Relaxed structures from a DFT study of these cases:
- a 2-atom Mo cluster on bare monoclinic ZrO2(-111)
- a single Mo adatom on bare monoclinic ZrO2(-111)
- a 3-atom Mo cluster on bare monoclinic ZrO2(-111)
- a 4-atom Mo cluster on bare monoclinic ZrO2(-111)
- a 5-atom Mo cluster on bare monoclinic ZrO2(-111)
- a 6-atom Mo cluster on bare monoclinic ZrO2(-111)

They can include metastable forms and reference structures, such as a clean host or a free molecule. Learned potentials proposed many of the starting structures, and made any amorphous part.

A slab (MoO72Zr36, net moment 4 μB), relaxed in r2SCAN+rVV10 with the first 36 atoms held:
109
Lattice="11.9703 0 0 -4.9808 11.1149 0 0 0 27.3" pbc="T T F"
O 8.003 3.232 2
O 2.352 6.937 2
O -3.298 10.642 2
O 10.682 0.442 2.446
O 5.032 4.147 2.446
O -0.619 7.852 2.446
O 4.436 0.532 2.537
O -1.214 4.237 2.537
O 5.106 7.942 2.537
O 8.232 0.659 2.926
Zr 9.528 2.347 2.899
O 2.582 4.364 2.926
Zr 3.877 6.052 2.899
O -3.069 8.069 2.926
Zr -1.773 9.757 2.899
O 1.8 2.027 3.142
O 8.12 5.732 3.142
O 2.47 9.437 3.142
Zr 3.832 2.599 3.155
Zr -1.819 6.304 3.155
Zr 4.501 10.009 3.155
Zr 6.307 0.128 3.431
Zr 0.589 0.353 3.428
Zr 0.657 3.833 3.431
Zr 6.909 4.058 3.428
Zr 6.976 7.538 3.431
Zr 1.258 7.762 3.428
O 5.876 2.143 3.948
O 0.226 5.848 3.948
O 6.546 9.553 3.948
O -0.562 2.257 4.149
O 5.758 5.962 4.149
O 0.108 9.667 4.149
O 8.593 3.098 4.498
O 2.943 6.803 4.498
O -2.708 10.508 4.498
O 3.76 2.939 5.132
O -1.882 6.643 5.146
O 4.441 10.351 5.136
O 6.681 0.19 5.51
O 1.038 3.919 5.51
O 7.365 7.617 5.519
O 0.248 0.302 5.738
O 6.563 4.018 5.728
O 0.913 7.712 5.732
Zr 5.548 2.07 6.052
Zr -0.115 5.771 6.053
Zr 6.211 9.48 6.053
O -1.388 4.175 6.242
O 4.926 7.879 6.223
O 4.265 0.468 6.274
Zr -0.271 2.288 6.3
Zr 6.044 5.99 6.294
Zr 0.384 9.693 6.292
Zr 8.615 3.596 6.526
Zr 2.971 7.301 6.495
Zr -2.685 11.012 6.522
O 9.751 1.724 6.586
O 4.074 5.441 6.574
O -1.577 9.126 6.566
Zr 2.795 3.835 6.749
Zr 8.458 0.148 6.753
Zr -2.851 7.53 6.768
O 1.776 1.888 7.087
O 8.098 5.585 7.095
O 2.44 9.291 7.08
O 7.308 1.982 7.234
O 1.641 5.685 7.302
O -3.996 9.388 7.313
O 4.559 3.029 7.621
O -1.066 6.68 7.68
O 5.251 10.365 7.651
O -0.288 2.729 8.348
O 6.045 6.443 8.332
O 0.361 10.017 8.369
O 3.225 7.351 8.648
O 8.916 3.627 8.692
O -2.374 11.034 8.673
O 8.124 0.025 8.823
O 2.453 3.746 8.865
O -3.186 7.444 8.875
Zr 2.136 9.175 9.28
Zr 1.419 1.831 9.409
Zr 7.614 2.083 9.418
Zr 7.75 5.515 9.396
Zr 2.019 5.766 9.388
Zr -3.604 9.459 9.397
O 5.607 1.488 9.515
Zr 4.472 3.276 9.619
O 0.258 0.139 9.72
Zr -1.147 6.991 9.671
Zr 5.216 10.681 9.656
O 6.496 3.858 9.751
O 0.085 5.217 9.838
O 0.91 7.575 9.8
Zr -1.206 3.531 9.94
Zr 5.136 7.217 9.933
O 6.428 8.915 9.862
Zr -0.529 10.962 9.904
O 3.876 5.385 10.274
O -1.735 9.056 10.306
O 9.546 1.589 10.401
O 3.295 1.739 10.405
O -2.345 5.457 10.389
O 3.958 9.121 10.377
O 0.343 2.674 10.832
O 6.668 6.37 10.825
O 1.184 10.259 10.867
Mo 7.898 0.246 11.395

A slab (MoO72Zr36), relaxed in r2SCAN+rVV10 with the first 36 atoms held:
109
Lattice="11.9703 0 0 -4.9808 11.1149 0 0 0 27.3" pbc="T T F"
O 8.003 3.232 2
O 2.352 6.937 2
O -3.298 10.642 2
O 10.682 0.442 2.446
O 5.032 4.147 2.446
O -0.619 7.852 2.446
O 4.436 0.532 2.537
O -1.214 4.237 2.537
O 5.106 7.942 2.537
O 8.232 0.659 2.926
Zr 9.528 2.347 2.899
O 2.582 4.364 2.926
Zr 3.877 6.052 2.899
O -3.069 8.069 2.926
Zr -1.773 9.757 2.899
O 1.8 2.027 3.142
O 8.12 5.732 3.142
O 2.47 9.437 3.142
Zr 3.832 2.599 3.155
Zr -1.819 6.304 3.155
Zr 4.501 10.009 3.155
Zr 6.307 0.128 3.431
Zr 0.589 0.353 3.428
Zr 0.657 3.833 3.431
Zr 6.909 4.058 3.428
Zr 6.976 7.538 3.431
Zr 1.258 7.762 3.428
O 5.876 2.143 3.948
O 0.226 5.848 3.948
O 6.546 9.553 3.948
O -0.562 2.257 4.149
O 5.758 5.962 4.149
O 0.108 9.667 4.149
O 8.593 3.098 4.498
O 2.943 6.803 4.498
O -2.708 10.508 4.498
O 3.768 2.984 5.137
O -1.877 6.671 5.136
O 4.455 10.372 5.136
O 6.695 0.206 5.509
O 1.053 3.913 5.511
O 7.36 7.62 5.509
O 0.255 0.316 5.748
O 6.573 4.02 5.73
O 0.904 7.711 5.739
Zr 5.525 2.084 6.045
Zr 6.21 9.473 6.05
Zr -0.096 5.766 6.061
O 4.248 0.471 6.176
O -1.396 4.173 6.175
O 4.907 7.89 6.226
Zr -0.262 2.302 6.294
Zr 6.043 6.001 6.287
Zr 0.391 9.704 6.288
Zr 8.63 3.6 6.497
Zr 2.938 7.287 6.524
Zr -2.678 11.034 6.521
O 9.755 1.717 6.63
O 4.099 5.446 6.619
O -1.56 9.136 6.618
Zr 8.447 0.123 6.739
Zr -2.848 7.544 6.748
Zr 2.808 3.86 6.804
O 1.791 1.92 7.11
O 8.125 5.58 7.082
O 2.447 9.288 7.073
O 7.306 1.987 7.271
O 1.638 5.677 7.299
O -4.008 9.389 7.292
O 4.556 2.939 7.637
O -1.123 6.632 7.667
O 5.237 10.326 7.68
O -0.23 2.875 8.306
O 6.177 6.576 8.271
O 0.426 10.254 8.307
O 8.931 3.665 8.647
O -2.375 11.043 8.637
O 3.232 7.323 8.709
O 8.114 0.076 8.822
O -3.207 7.473 8.873
O 2.545 3.83 8.967
Zr 7.696 2.053 9.347
Zr 7.764 5.492 9.288
Zr 1.452 1.878 9.386
Zr 2.078 9.275 9.368
Zr -3.611 9.499 9.366
O 6.577 3.833 9.526
O 0.23 0.224 9.556
Zr 1.984 5.803 9.564
Zr -1.181 7.026 9.643
O 0.83 7.609 9.574
Zr 5.197 10.804 9.64
Zr 4.561 3.174 9.684
Zr 5.082 7.503 9.721
O 5.816 1.491 9.949
Zr -1.187 3.575 9.906
O 0.032 5.278 9.899
Zr -0.538 10.929 9.927
O 6.5 9.03 10.053
O 9.569 1.676 10.258
O -1.752 9.086 10.279
O 3.975 9.278 10.294
O 3.305 1.656 10.381
O -2.429 5.478 10.371
O 0.329 2.678 10.804
O 0.998 10.04 10.815
O 6.369 6.152 10.864
Mo 4.612 5.536 11.401
O 2.789 5.682 11.448

A slab (MoO72Zr36, net moment 4 μB), relaxed in PBEsol with the first 36 atoms held:
109
Lattice="11.9703 0 0 -4.9808 11.1149 0 0 0 27.3" pbc="T T F"
O 8.003 3.232 2
O 2.352 6.937 2
O -3.298 10.642 2
O 10.682 0.442 2.446
O 5.032 4.147 2.446
O -0.619 7.852 2.446
O 4.436 0.532 2.537
O -1.214 4.237 2.537
O 5.106 7.942 2.537
O 8.232 0.659 2.926
Zr 9.528 2.347 2.899
O 2.582 4.364 2.926
Zr 3.877 6.052 2.899
O -3.069 8.069 2.926
Zr -1.773 9.757 2.899
O 1.8 2.027 3.142
O 8.12 5.732 3.142
O 2.47 9.437 3.142
Zr 3.832 2.599 3.155
Zr -1.819 6.304 3.155
Zr 4.501 10.009 3.155
Zr 6.307 0.128 3.431
Zr 0.589 0.353 3.428
Zr 0.657 3.833 3.431
Zr 6.909 4.058 3.428
Zr 6.976 7.538 3.431
Zr 1.258 7.762 3.428
O 5.876 2.143 3.948
O 0.226 5.848 3.948
O 6.546 9.553 3.948
O -0.562 2.257 4.149
O 5.758 5.962 4.149
O 0.108 9.667 4.149
O 8.593 3.098 4.498
O 2.943 6.803 4.498
O -2.708 10.508 4.498
O 3.76 2.937 5.128
O -1.884 6.641 5.139
O 4.439 10.345 5.127
O 6.677 0.195 5.504
O 1.035 3.919 5.504
O 7.36 7.617 5.512
O 0.249 0.301 5.728
O 6.562 4.017 5.717
O 0.911 7.708 5.72
Zr 5.543 2.064 6.037
Zr -0.12 5.766 6.038
Zr 6.203 9.475 6.041
O -1.393 4.175 6.228
O 4.921 7.873 6.212
O 4.259 0.465 6.256
Zr -0.271 2.29 6.285
Zr 6.045 5.992 6.281
Zr 0.385 9.695 6.278
Zr 8.61 3.598 6.515
Zr 2.965 7.297 6.486
Zr -2.691 11.01 6.513
O 9.75 1.728 6.577
O 4.076 5.437 6.574
O -1.577 9.127 6.56
Zr 8.463 0.152 6.741
Zr 2.794 3.837 6.745
Zr -2.852 7.536 6.758
O 1.768 1.887 7.078
O 8.091 5.585 7.083
O 2.43 9.287 7.062
O 7.304 1.99 7.226
O 1.643 5.685 7.287
O -3.996 9.388 7.296
O 4.55 3.008 7.611
O 5.239 10.36 7.623
O -1.074 6.677 7.659
O -0.288 2.746 8.325
O 6.05 6.46 8.312
O 0.361 10.042 8.348
O 3.222 7.355 8.635
O 8.919 3.627 8.674
O -2.378 11.034 8.657
O 8.111 0.023 8.793
O 2.447 3.749 8.848
O -3.192 7.447 8.854
Zr 2.126 9.167 9.249
Zr 1.408 1.823 9.381
Zr 7.623 2.088 9.385
Zr 7.743 5.514 9.367
Zr 2.022 5.77 9.362
Zr -3.606 9.463 9.373
O 5.621 1.497 9.562
Zr 4.467 3.276 9.597
Zr -1.156 6.996 9.641
Zr 5.208 10.673 9.639
O 0.259 0.136 9.7
O 6.495 3.863 9.708
O 0.085 5.22 9.828
O 0.9 7.572 9.764
Zr -1.197 3.553 9.909
Zr 5.14 7.22 9.909
O 6.428 8.912 9.854
Zr -0.53 10.965 9.884
O 3.876 5.382 10.24
O -1.735 9.053 10.272
O 9.484 1.567 10.39
O 3.286 1.739 10.363
O -2.347 5.464 10.352
O 3.944 9.121 10.366
O 0.32 2.663 10.803
O 6.659 6.359 10.799
O 1.188 10.255 10.841
Mo 7.935 0.163 11.259

A slab (MoO72Zr36, net moment 4 μB), relaxed in rev-vdW-DF2 with the first 36 atoms held:
109
Lattice="11.9703 0 0 -4.9808 11.1149 0 0 0 27.3" pbc="T T F"
O 8.003 3.232 2
O 2.352 6.937 2
O -3.298 10.642 2
O 10.682 0.442 2.446
O 5.032 4.147 2.446
O -0.619 7.852 2.446
O 4.436 0.532 2.537
O -1.214 4.237 2.537
O 5.106 7.942 2.537
O 8.232 0.659 2.926
Zr 9.528 2.347 2.899
O 2.582 4.364 2.926
Zr 3.877 6.052 2.899
O -3.069 8.069 2.926
Zr -1.773 9.757 2.899
O 1.8 2.027 3.142
O 8.12 5.732 3.142
O 2.47 9.437 3.142
Zr 3.832 2.599 3.155
Zr -1.819 6.304 3.155
Zr 4.501 10.009 3.155
Zr 6.307 0.128 3.431
Zr 0.589 0.353 3.428
Zr 0.657 3.833 3.431
Zr 6.909 4.058 3.428
Zr 6.976 7.538 3.431
Zr 1.258 7.762 3.428
O 5.876 2.143 3.948
O 0.226 5.848 3.948
O 6.546 9.553 3.948
O -0.562 2.257 4.149
O 5.758 5.962 4.149
O 0.108 9.667 4.149
O 8.593 3.098 4.498
O 2.943 6.803 4.498
O -2.708 10.508 4.498
O 3.755 2.936 5.143
O 4.435 10.347 5.144
O -1.888 6.641 5.156
O 6.682 0.192 5.519
O 1.039 3.921 5.518
O 7.366 7.618 5.528
O 6.559 4.015 5.738
O 0.909 7.708 5.744
O 0.244 0.298 5.75
Zr 5.544 2.068 6.059
Zr -0.119 5.769 6.061
Zr 6.206 9.478 6.063
O 4.921 7.875 6.239
O 4.259 0.465 6.288
Zr -0.27 2.29 6.313
O -1.393 4.173 6.259
Zr 6.045 5.992 6.307
Zr 0.385 9.695 6.306
Zr 8.607 3.59 6.539
Zr 2.963 7.292 6.508
Zr -2.694 11.004 6.536
O 9.749 1.72 6.596
O 4.072 5.435 6.587
O -1.58 9.122 6.577
Zr 8.458 0.142 6.772
Zr 2.793 3.828 6.773
Zr -2.854 7.524 6.79
O 1.771 1.885 7.107
O 8.093 5.582 7.113
O 2.435 9.287 7.098
O 7.299 1.979 7.262
O 1.635 5.677 7.327
O -4.004 9.381 7.338
O 4.56 3.019 7.648
O -1.066 6.673 7.705
O 5.249 10.355 7.672
O -0.3 2.716 8.378
O 6.035 6.431 8.361
O 0.352 10.01 8.397
O 8.912 3.623 8.713
O 3.222 7.347 8.67
O -2.378 11.031 8.697
O 8.119 0.016 8.848
O 2.446 3.736 8.896
O -3.192 7.434 8.905
Zr 2.129 9.165 9.308
Zr 1.409 1.821 9.444
Zr 7.613 2.076 9.445
Zr 7.742 5.506 9.428
Zr 2.014 5.761 9.419
Zr -3.61 9.453 9.429
O 5.607 1.475 9.558
Zr 4.466 3.263 9.653
Zr -1.155 6.981 9.704
Zr 5.206 10.665 9.697
O 0.253 0.13 9.771
O 6.491 3.849 9.795
O 0.904 7.568 9.846
O 0.079 5.205 9.871
O 6.423 8.9 9.898
Zr -0.54 10.95 9.947
Zr -1.216 3.523 9.979
Zr 5.128 7.203 9.973
O 3.866 5.375 10.319
O -2.353 5.446 10.435
O -1.745 9.048 10.351
O 3.947 9.102 10.429
O 9.51 1.585 10.456
O 3.288 1.727 10.452
O 0.333 2.662 10.878
O 6.665 6.358 10.871
O 1.185 10.257 10.917
Mo 7.912 0.201 11.395

A slab (MoO72Zr36, net moment 2 μB), relaxed in r2SCAN+rVV10 with the first 36 atoms held:
109
Lattice="11.9703 0 0 -4.9808 11.1149 0 0 0 27.3" pbc="T T F"
O 8.003 3.232 2
O 2.352 6.937 2
O -3.298 10.642 2
O 10.682 0.442 2.446
O 5.032 4.147 2.446
O -0.619 7.852 2.446
O 4.436 0.532 2.537
O -1.214 4.237 2.537
O 5.106 7.942 2.537
O 8.232 0.659 2.926
Zr 9.528 2.347 2.899
O 2.582 4.364 2.926
Zr 3.877 6.052 2.899
O -3.069 8.069 2.926
Zr -1.773 9.757 2.899
O 1.8 2.027 3.142
O 8.12 5.732 3.142
O 2.47 9.437 3.142
Zr 3.832 2.599 3.155
Zr -1.819 6.304 3.155
Zr 4.501 10.009 3.155
Zr 6.307 0.128 3.431
Zr 0.589 0.353 3.428
Zr 0.657 3.833 3.431
Zr 6.909 4.058 3.428
Zr 6.976 7.538 3.431
Zr 1.258 7.762 3.428
O 5.876 2.143 3.948
O 0.226 5.848 3.948
O 6.546 9.553 3.948
O -0.562 2.257 4.149
O 5.758 5.962 4.149
O 0.108 9.667 4.149
O 8.593 3.098 4.498
O 2.943 6.803 4.498
O -2.708 10.508 4.498
O 3.781 2.992 5.122
O -1.862 6.692 5.134
O 4.444 10.38 5.146
O 6.703 0.212 5.514
O 1.046 3.924 5.51
O 7.37 7.633 5.508
O 0.238 0.305 5.742
O 6.562 4.019 5.743
O 0.917 7.732 5.734
Zr -0.101 5.776 6.044
Zr 6.209 9.487 6.05
O 4.238 0.463 6.122
Zr 5.539 2.073 6.065
O -1.402 4.185 6.17
O 4.92 7.883 6.169
Zr -0.279 2.306 6.29
Zr 6.043 6.005 6.3
Zr 0.393 9.724 6.288
Zr 8.612 3.597 6.5
Zr 2.972 7.335 6.508
Zr -2.678 11.035 6.514
O 9.746 1.727 6.614
Zr 2.814 3.825 6.749
O 4.114 5.435 6.663
Zr -2.841 7.557 6.74
O -1.543 9.143 6.651
Zr 8.445 0.146 6.776
O 8.124 5.609 7.046
O 1.762 1.9 7.063
O 2.434 9.319 7.095
O 7.304 1.985 7.291
O 1.663 5.717 7.273
O -4.006 9.386 7.301
O 4.473 2.826 7.634
O -1.087 6.633 7.662
O 5.23 10.331 7.692
O -0.244 2.853 8.31
O 6.152 6.64 8.317
O 0.455 10.396 8.304
O 8.973 3.694 8.632
O 3.326 7.39 8.642
O -2.4 11.058 8.634
O 8.132 0.09 8.896
O 2.418 3.795 8.863
O -3.152 7.474 8.87
O 6.409 3.969 9.161
Zr 1.429 1.844 9.348
Zr 7.906 5.515 9.263
Zr 7.731 2.142 9.428
Zr 2.032 5.814 9.35
Zr 2.138 9.32 9.369
Zr -3.609 9.483 9.372
O 0.911 7.649 9.546
O 0.225 0.157 9.629
Zr -1.091 7.049 9.631
Zr 4.415 3.333 9.668
Zr 5.198 10.73 9.668
Zr -1.163 3.569 9.938
O 0.154 5.304 9.947
Zr 5.116 7.255 9.872
Zr -0.517 10.988 9.93
O 6.489 8.892 10.017
O 9.673 1.659 10.217
O 5.874 1.781 10.249
O 3.299 1.696 10.327
O -2.267 5.51 10.342
O 3.853 5.475 10.286
O -1.7 9.138 10.256
O 4.003 9.163 10.358
O 0.375 2.674 10.802
O 1.024 10.114 10.801
O 6.6 6.029 10.88
Mo 6.453 4.041 11.225

A slab (MoO72Zr36, net moment 2 μB), relaxed in PBEsol with the first 36 atoms held:
109
Lattice="11.9703 0 0 -4.9808 11.1149 0 0 0 27.3" pbc="T T F"
O 8.003 3.232 2
O 2.352 6.937 2
O -3.298 10.642 2
O 10.682 0.442 2.446
O 5.032 4.147 2.446
O -0.619 7.852 2.446
O 4.436 0.532 2.537
O -1.214 4.237 2.537
O 5.106 7.942 2.537
O 8.232 0.659 2.926
Zr 9.528 2.347 2.899
O 2.582 4.364 2.926
Zr 3.877 6.052 2.899
O -3.069 8.069 2.926
Zr -1.773 9.757 2.899
O 1.8 2.027 3.142
O 8.12 5.732 3.142
O 2.47 9.437 3.142
Zr 3.832 2.599 3.155
Zr -1.819 6.304 3.155
Zr 4.501 10.009 3.155
Zr 6.307 0.128 3.431
Zr 0.589 0.353 3.428
Zr 0.657 3.833 3.431
Zr 6.909 4.058 3.428
Zr 6.976 7.538 3.431
Zr 1.258 7.762 3.428
O 5.876 2.143 3.948
O 0.226 5.848 3.948
O 6.546 9.553 3.948
O -0.562 2.257 4.149
O 5.758 5.962 4.149
O 0.108 9.667 4.149
O 8.593 3.098 4.498
O 2.943 6.803 4.498
O -2.708 10.508 4.498
O 3.777 2.981 5.119
O -1.864 6.675 5.129
O 4.438 10.374 5.138
O 6.694 0.211 5.509
O 1.047 3.919 5.505
O 7.361 7.63 5.498
O 0.24 0.303 5.732
O 6.563 4.017 5.731
O 0.919 7.729 5.727
Zr -0.1 5.761 6.029
Zr 6.194 9.477 6.032
O 4.234 0.458 6.135
Zr 5.532 2.07 6.053
O -1.398 4.178 6.171
O 4.911 7.882 6.161
Zr -0.274 2.303 6.279
Zr 6.044 6.003 6.289
Zr 0.389 9.722 6.278
Zr 8.605 3.596 6.495
Zr 2.962 7.332 6.503
Zr -2.689 11.024 6.5
O 9.746 1.726 6.6
O 4.111 5.439 6.649
O -1.557 9.137 6.619
Zr -2.844 7.552 6.729
Zr 8.443 0.153 6.768
Zr 2.825 3.823 6.755
O 8.124 5.61 7.025
O 1.772 1.894 7.055
O 2.421 9.325 7.093
O 7.306 1.982 7.28
O 1.665 5.706 7.263
O -4.024 9.37 7.28
O 4.489 2.842 7.619
O -1.078 6.638 7.64
O 5.216 10.338 7.67
O -0.227 2.831 8.295
O 6.151 6.66 8.289
O 0.404 10.332 8.302
O 8.999 3.693 8.611
O 3.299 7.391 8.625
O -2.445 11.022 8.614
O 8.113 0.101 8.882
O 2.439 3.782 8.867
O -3.144 7.472 8.852
O 6.418 3.999 9.077
Zr 7.9 5.524 9.241
Zr 1.453 1.833 9.32
Zr 2.043 5.811 9.333
Zr -3.66 9.469 9.337
Zr 7.755 2.159 9.403
Zr 2.119 9.32 9.354
O 0.212 0.16 9.608
Zr -1.084 7.003 9.603
O 0.912 7.637 9.601
Zr 5.181 10.734 9.639
Zr 4.466 3.349 9.661
Zr 5.109 7.26 9.843
Zr -1.151 3.55 9.911
O 0.156 5.281 9.896
Zr -0.625 10.847 9.922
O 6.457 8.916 9.992
O 3.399 1.631 10.241
O 9.679 1.667 10.192
O -2.25 5.491 10.316
O 3.855 5.483 10.263
O -1.744 9.123 10.265
O 3.987 9.172 10.322
O 6.059 2.035 10.495
O 0.406 2.663 10.769
O 1.009 10.154 10.775
O 6.572 6.1 10.854
Mo 6.488 4.104 11.132

A slab (MoO72Zr36, net moment 2 μB), relaxed in rev-vdW-DF2 with the first 36 atoms held:
109
Lattice="11.9703 0 0 -4.9808 11.1149 0 0 0 27.3" pbc="T T F"
O 8.003 3.232 2
O 2.352 6.937 2
O -3.298 10.642 2
O 10.682 0.442 2.446
O 5.032 4.147 2.446
O -0.619 7.852 2.446
O 4.436 0.532 2.537
O -1.214 4.237 2.537
O 5.106 7.942 2.537
O 8.232 0.659 2.926
Zr 9.528 2.347 2.899
O 2.582 4.364 2.926
Zr 3.877 6.052 2.899
O -3.069 8.069 2.926
Zr -1.773 9.757 2.899
O 1.8 2.027 3.142
O 8.12 5.732 3.142
O 2.47 9.437 3.142
Zr 3.832 2.599 3.155
Zr -1.819 6.304 3.155
Zr 4.501 10.009 3.155
Zr 6.307 0.128 3.431
Zr 0.589 0.353 3.428
Zr 0.657 3.833 3.431
Zr 6.909 4.058 3.428
Zr 6.976 7.538 3.431
Zr 1.258 7.762 3.428
O 5.876 2.143 3.948
O 0.226 5.848 3.948
O 6.546 9.553 3.948
O -0.562 2.257 4.149
O 5.758 5.962 4.149
O 0.108 9.667 4.149
O 8.593 3.098 4.498
O 2.943 6.803 4.498
O -2.708 10.508 4.498
O 3.775 2.989 5.132
O -1.868 6.689 5.144
O 4.439 10.376 5.156
O 6.705 0.212 5.521
O 1.047 3.925 5.518
O 7.372 7.634 5.517
O 0.914 7.729 5.744
O 0.235 0.301 5.754
O 6.558 4.014 5.755
O 4.233 0.459 6.138
Zr 5.535 2.07 6.074
Zr -0.105 5.773 6.052
Zr 6.206 9.485 6.058
O -1.406 4.181 6.186
O 4.917 7.88 6.186
Zr -0.277 2.307 6.304
Zr 6.045 6.006 6.313
Zr 0.395 9.725 6.302
Zr 8.604 3.587 6.515
Zr 2.964 7.326 6.523
Zr -2.687 11.025 6.53
O 9.745 1.72 6.625
O 4.112 5.431 6.673
O -1.545 9.137 6.663
Zr 8.444 0.139 6.798
Zr 2.813 3.82 6.771
Zr -2.842 7.549 6.763
O 1.759 1.896 7.081
O 8.12 5.603 7.064
O 2.43 9.314 7.113
O 7.297 1.976 7.314
O 1.656 5.71 7.296
O -4.013 9.377 7.326
O 4.473 2.82 7.66
O -1.087 6.623 7.688
O 5.231 10.322 7.716
O -0.251 2.842 8.339
O 6.139 6.621 8.347
O 0.447 10.388 8.334
O 8.975 3.685 8.655
O 3.324 7.385 8.665
O -2.401 11.052 8.657
O 8.128 0.08 8.924
O 2.412 3.786 8.892
O -3.157 7.464 8.901
O 6.405 3.951 9.193
Zr 7.9 5.505 9.294
Zr 1.424 1.834 9.38
Zr 2.026 5.808 9.38
Zr 2.132 9.312 9.401
Zr -3.612 9.476 9.405
Zr 7.728 2.131 9.457
O 0.903 7.641 9.579
O 0.219 0.147 9.666
Zr 4.408 3.323 9.703
Zr -1.1 7.036 9.666
Zr 5.191 10.716 9.701
Zr 5.107 7.242 9.91
Zr -1.169 3.556 9.978
O 0.15 5.293 9.989
Zr -0.523 10.977 9.971
O 6.486 8.878 10.056
O 9.665 1.649 10.263
O 5.872 1.778 10.299
O 3.842 5.467 10.329
O -1.708 9.132 10.302
O 3.293 1.685 10.37
O -2.274 5.496 10.391
O 3.996 9.15 10.403
O 0.374 2.66 10.846
O 1.024 10.104 10.847
O 6.587 6.008 10.932
Mo 6.462 4.029 11.252

A slab (Mo2O72Zr36), relaxed in r2SCAN+rVV10 with the first 36 atoms held:
110
Lattice="11.9703 0 0 -4.9808 11.1149 0 0 0 27.3" pbc="T T F"
O 8.003 3.232 2
O 2.352 6.937 2
O -3.298 10.642 2
O 10.682 0.442 2.446
O 5.032 4.147 2.446
O -0.619 7.852 2.446
O 4.436 0.532 2.537
O -1.214 4.237 2.537
O 5.106 7.942 2.537
O 8.232 0.659 2.926
Zr 9.528 2.347 2.899
O 2.582 4.364 2.926
Zr 3.877 6.052 2.899
O -3.069 8.069 2.926
Zr -1.773 9.757 2.899
O 1.8 2.027 3.142
O 8.12 5.732 3.142
O 2.47 9.437 3.142
Zr 3.832 2.599 3.155
Zr -1.819 6.304 3.155
Zr 4.501 10.009 3.155
Zr 6.307 0.128 3.431
Zr 0.589 0.353 3.428
Zr 0.657 3.833 3.431
Zr 6.909 4.058 3.428
Zr 6.976 7.538 3.431
Zr 1.258 7.762 3.428
O 5.876 2.143 3.948
O 0.226 5.848 3.948
O 6.546 9.553 3.948
O -0.562 2.257 4.149
O 5.758 5.962 4.149
O 0.108 9.667 4.149
O 8.593 3.098 4.498
O 2.943 6.803 4.498
O -2.708 10.508 4.498
O 3.771 2.96 5.145
O -1.868 6.681 5.126
O 4.451 10.377 5.139
O 6.693 0.22 5.51
O 1.05 3.919 5.515
O 7.359 7.63 5.511
O 0.247 0.314 5.738
O 6.562 4.006 5.742
O 0.903 7.712 5.739
Zr 5.532 2.075 6.046
Zr 6.207 9.479 6.048
Zr -0.096 5.771 6.056
O 4.245 0.469 6.18
O -1.404 4.171 6.158
O 4.928 7.882 6.22
Zr -0.275 2.301 6.287
Zr 6.042 5.997 6.307
Zr 0.386 9.699 6.283
Zr 8.622 3.618 6.51
Zr 2.963 7.291 6.523
Zr -2.681 11.033 6.516
O 9.748 1.724 6.624
O 4.089 5.421 6.581
O -1.553 9.133 6.641
Zr 8.449 0.138 6.746
Zr -2.856 7.534 6.735
Zr 2.793 3.857 6.787
O 2.452 9.301 7.048
O 1.777 1.901 7.094
O 8.105 5.603 7.056
O 7.295 1.982 7.301
O 1.651 5.697 7.304
O -4.006 9.406 7.293
O -1.165 6.568 7.641
O 4.565 2.927 7.682
O 5.227 10.345 7.676
O -0.229 2.894 8.297
O 6.051 6.418 8.336
O 0.443 10.288 8.298
O 8.906 3.644 8.652
O 3.339 7.354 8.656
O -2.372 11.053 8.661
O -3.199 7.489 8.848
O 8.129 0.053 8.855
O 2.488 3.81 8.889
O 0.795 7.631 9.278
Zr 2.115 9.228 9.277
Zr 1.45 1.891 9.373
Zr 7.694 2.069 9.373
Zr 7.748 5.535 9.363
Zr -3.6 9.503 9.357
Zr 2.035 5.86 9.494
O 0.221 0.222 9.59
Zr -1.163 7.031 9.601
Zr 5.194 10.79 9.642
Zr 4.534 3.249 9.667
O 6.558 3.847 9.721
O 5.791 1.497 9.94
Zr -1.172 3.607 9.897
O 0.123 5.316 9.943
O 6.43 9.028 9.928
Zr -0.497 10.934 9.915
Zr 5.208 7.367 9.962
O 9.575 1.679 10.265
O -2.335 5.459 10.335
O -1.744 9.081 10.267
O 3.32 1.726 10.368
O 3.916 5.195 10.435
O 3.958 9.265 10.496
O 0.346 2.703 10.799
O 6.747 6.421 10.809
O 1.012 9.951 10.823
Mo 2.799 8.041 11.854
Mo 3.762 6.266 12.198
